Calculated properties

Task: estimate the ωB97M-V/SMD//B3LYP-D4 result for the intermediate in the aqueous oxidation of the Si-H bond of SiH(SiH3)2-H (a cluster model of silicon) by HO2⁻ (2 further explicit waters, etchant at 1 mol/L, multistep oxidation; at this point: adduct).
Answer: Si-H Wiberg bond order (bond to the leaving group) 0.90, IAO net charge q(Si) of the central atom 0.41 e, intrinsic atomic orbital (IAO) charge of the departing hydrogen -0.17 e and Wiberg bond order (WBO) of the new silicon–oxygen bond 0.36

Q: What does ωB97M-V/SMD//B3LYP-D4 give for the intermediate in the aqueous cleavage of the Si-H bond of SiH(GeH3)2-H (a cluster model of SiGe) by NH2O⁻ (3 further explicit waters, etchant at 1 mol/L, associative path; at this point: adduct)?
A: The Si-H Wiberg bond order (bond to the leaving group) is 0.89, the IAO net charge q(Si) of the central atom is 0.57 e, the intrinsic atomic orbital (IAO) charge of the departing hydrogen is -0.18 e and the Wiberg bond order (WBO) of the new silicon–oxygen bond is 0.39.

Task: estimate the ωB97M-V/SMD//B3LYP-D4 result for the transition state in the aqueous cleavage of the Si-H bond of SiH(CH3)2-H (a cluster model of hydrogen-rich SiC or SiCO) by water (3 further explicit waters, in pure water, direct path with no adduct; at this point: Si-O forms, Si-H breaks and 4 H transfers).
Answer: Si-H Wiberg bond order (bond to the leaving group) 0.54, IAO net charge q(Si) of the central atom 1.15 e, intrinsic atomic orbital (IAO) charge of the departing hydrogen -0.35 e and WBI of the forming Si–O bond 0.45